Calculated properties

| Formula | Functional | Specific interfacial energy [J/m^2] |
|---|---|---|
| InP(001) covered by Li | r2SCAN meta-GGA | -2.44 |
| Ga2AsSb(110) covered by Tm | r2SCAN meta-GGA | -3.14 |
| Al on Ga2AsSb(110) | r2SCAN meta-GGA | 0.77 |
| Cr3Ga on ZnO(10-10) | r2SCAN meta-GGA | 1.40 |
| ZnO(0001) covered by Pt2Te3 | r2SCAN meta-GGA | 1.13 |
| ZnO(000-1) covered by IrTe2 | r2SCAN meta-GGA | 1.21 |
| SiGe(110) covered by TaPt2 | r2SCAN meta-GGA | 0.37 |
| TiN on AlAs(001) | r2SCAN meta-GGA | 1.75 |